Calculated properties

optB88-vdW gives a Ta-for-Ti substitution (Ta_Ti) (site 2 of 2) in Ti₃VSi₈ (titanium vanadium silicide) [C222] (1/6 substitution) a density of states within about 0.4 eV of the Fermi level of 0.313 states/eV per atom.
GGA-PBE gives the (112̄0) face of WC-type tungsten mononitride (4.3 Å thick film) a work function of 4.40 eV. In experiments on WN (phase not stated), the work function is 5 eV.
optB86b-vdW gives SiC (carborundum) [Ama2] a computed band gap of 0.00 eV. As measured, SiC (2H, P63mc) has a band gap of 3.2 eV.
SevenNet-l3i5 (machine-learned potential) predicts that TiVO₄ (titanium vanadium oxide) [P4̄2₁m] has a volume of 10.5 Å³/atom.
GGA-PBEsol predicts that a neutral vacant Sn site (Va_Sn) (next to 1 Ge and 3 Sn) in SnGe₃ (tin germanide) [P3m1] (supercell of 36 atoms, under tin-rich conditions) has a formation energy of 0.14 eV.
PBE+D3(BJ) predicts that a B-for-Si substitution (B_Si) in quartz (silicon(IV) oxide) [P3₂21] (1/9 substitution) has a net spin moment of the cell of 0.998 μB and a largest spin moment on one atom of 0.197 μB.
GGA-PBE gives the (001) face of rock-salt zirconium(III) nitride [Fm3̄m] (6.8 Å thick film) (remark: doubtful: it includes the strain energy of another functional's geometry) a surface energy of 1.31 J/m2.
GGA-PBE predicts that the (112̄0) face of ZnHgTe₂ (zinc mercury telluride) [R3m] (4.5 Å thick film) has an electron affinity of 3.63 eV.
GGA-PBE gives the (010) face of CdZnO₂ (cadmium zinc oxide) [Cm] (5.1 Å thick film) a mean distance to the nearest neighbour of 1.979 Å, a distance between the film's outermost nuclei of 3.548 Å and a shortest distance between two atoms of 1.867 Å.
PBEsol+D3(BJ)-ATM predicts that the (11-20) surface of Ge3Si [R3m] (9.8 Å film, hydrogen-capped) has an electron affinity of 3.42 eV.
revTPSS predicts that the (010) face of InGa₃As₄ (indium gallium arsenide) [Cm] (6.2 Å thick film) (remark: doubtful: it includes the strain energy of another functional's geometry) has a surface energy of 0.50 J/m2.
r²SCAN predicts that RuIr₃O₈ (ruthenium iridium oxide) [Cmmm] has a density of states within about 0.4 eV of the Fermi level of 0.459 states/eV per atom.
LDA gives the (100) face of Sb₂BiBrI₂ [P2₁] (8.7 Å thick film) a computed smallest direct gap of 1.161 eV.
r²SCAN predicts that a neutral Cl vacancy in ThCl4 [I41/amd] (30-atom cell, Cl-rich) has a formation energy of 3.94 eV.
GGA-PBEsol predicts that the (001) face of PdP₂ (palladium diphosphide) [C2/c] (5.0 Å thick film) has a mean distance to the nearest neighbour of 2.239 Å, a distance between the film's outermost nuclei of 3.635 Å and a shortest distance between two atoms of 2.194 Å.
PET-MAD-S 1.6 (machine-learned potential) predicts that WMoC (tungsten molybdenum carbide) [I4̄m2] has a volume of 12.4 Å³/atom.